| crystal | symmetry | functional | Fermi-level limit for hole doping, measured upward from the top of the valence band [eV] | n-type pinning energy below the CBM [eV] |
|---|---|---|---|---|
| ordered Sn₀.₁Si₀.₉ | Cc | the study of doping limits (r2SCAN, against HSE06's band edges) | -1.36 | -1.03 |